Computed values

compound, symmetry, functional, remark, result
Ba8Bi4Zr3O24, I4/mmm, r2SCAN meta-GGA, has imaginary modes, most imaginary phonon frequency -60 cm-1; highest phonon frequency 773 cm-1
NiV2O6, P-31m, r2SCAN+U, has imaginary modes, most imaginary phonon frequency -305 cm-1; highest phonon frequency 746 cm-1
Ca5Cu6O12, P2/c, r2SCAN meta-GGA, has imaginary modes, most imaginary phonon frequency -335 cm-1
Sr2RuO5, Pnma, r2SCAN meta-GGA, has imaginary modes, most imaginary phonon frequency -164 cm-1
CaFe3(CO3)4, R3, r2SCAN+U, has imaginary modes, most imaginary phonon frequency -197 cm-1; highest phonon frequency 1588 cm-1; highest longitudinal phonon frequency at gamma 1582 cm-1
SrLa2TiN4, Cmcm, r2SCAN meta-GGA, has imaginary modes, most imaginary phonon frequency -100 cm-1; highest phonon frequency 802 cm-1; highest longitudinal phonon frequency at gamma 802 cm-1
Bi2MgO5, Cmcm, r2SCAN meta-GGA, has imaginary modes, most imaginary phonon frequency -510 cm-1
W2MoTe2S4, P3m1, r2SCAN+rVV10, has imaginary modes, most imaginary phonon frequency -9 cm-1